DFT results

According to r2SCAN, Ni3Rh4 (Cm) has a total magnetic moment per atom of 0.6 μ_B/atom.
At the PBEsol level, Al4CoPt2 (P4/mmm) shows a total magnetic moment per atom of 0.2 μ_B/atom.
At the BLYP+SOC level, Al4FeNiRu2 (P4mm) shows a total magnetic moment per atom of 0.1 μ_B/atom.
At the LDA level, CoPd4Zn (P4/mmm) (at 12 GPa) shows a total magnetic moment per atom of 0.4 μ_B/atom.